CuScBaTe3 [Cmcm, no. 63] by HSE -> calculated largest spacing between adjacent energy levels near the Fermi level 0.888 eV, calculated energy gap between occupied and unoccupied states 0.888 eV
Al3Mo2V2(0001) [R-3m, no. 166], 6.1 Å slab by PET-OMAD-S (machine-learned potential) -> E_surf 2.07 J m-2